First-principles data

NbCr2C2 (space group P-3m1, no. 164), (01-13) slab, spin polarization neglected by DFT-PBEsol => γ_surf 2.79 J m-2
V2Ru3Si (space group P-3m1, no. 164), double counting: fixed, bands: r2scan, kelvin: 600 by r²SCAN+DMFT at 600 K with a fixed double counting, paramagnetic => paramagnetic DMFT band gap 0.0 eV, effective mass enhancement from dynamical mean-field theory 1.28, γ per formula unit (DMFT) 15.9 mJ/(mol K²), largest persistent on-site moment along one axis in the paramagnetic DMFT solution 0.30 Bohr magnetons, largest unscreened (instantaneous) local moment along one axis within DMFT 1.83 Bohr magnetons
PtTi2Te4 (space group P21/m, no. 11) by r²SCAN+rVV10 => enthalpy of formation -0.71 eV per atom
CsKFe2VO5(PO4) (space group C2/m, no. 12) by r²SCAN+U => magnetic moment 0.00 μB per atom
TiNb4Te2S6 (space group P63/mmc), double counting: fixed, kelvin: 600 by PBEsol+DMFT at 600 K with a fixed double counting, paramagnetic => paramagnetic DMFT band gap 0.0 eV, effective mass enhancement from dynamical mean-field theory 1.61, γ per formula unit (DMFT) 13.9 mJ/(mol K²), largest persistent on-site moment along one axis in the paramagnetic DMFT solution 0.56 Bohr magnetons, largest unscreened (instantaneous) local moment along one axis within DMFT 1.69 Bohr magnetons
Cr5AlC4 (space group P63/mmc, no. 194) by DFT-PBEsol => shear elastic modulus 111 GPa, modulus of elasticity 279 GPa
CdAlGeAs3 (space group Pc, no. 7) by r²SCAN+rVV10 => ρ_calc 5.01 g/cc, energy relative to the most stable decomposition products 15 meV per atom, cohesive energy per atom 3.33 eV per atom
BaCuNbS4 (space group I-4) by hybrid DFT (HSE06) => computed direct band gap 3.04 eV